Within DFT (r2SCAN), CoAlO2 [R-3m] is found to have a V/N of 9.8 Å³/atom.
Within HSEsol, As5 Cd2 Ga1 S1 Si2 Zn1 [P1] is found to have a total (electronic + ionic) dielectric constant of 11.7.
Dy6TeO12 [R-3] was studied in DFT (r2SCAN) (remark: 4f levels left out), where its calculated smallest direct gap equals 3.70 eV.
Within Meep, on r2SCAN, In1 S2 Ta1 [P-6m2] is found to have a wire-grid polarizer extinction ratio at 248 nm of 46.9 dB and a TM transmittance of the wire-grid polarizer at 248 nm of 42 %.
Within derived from displacements and Berry phases for the dielectric response (r2SCAN), Cu3 Ge1 Na6 O12 Ti2 [C2/m] is found to have a frequency of the softest polar mode of 133 cm⁻¹.
Within DFT (r2SCAN), the (011) face of Al1 Ga1 O5 Ti1 [Amm2] is found to have a specific surface energy of 1.16 J/m2.
In2 O7 Zn4 [P63/mmc] was studied in r2SCAN+rVV10, where its shear modulus of elasticity equals 47 GPa and its Young's modulus equals 128 GPa.
Within r2SCAN+U, CuSiF6 (copper(II) hexafluorosilicate) [P-1] is found to have a ρ of 3.93 g/cc and an energy relative to competing phases of -7 meV/atom.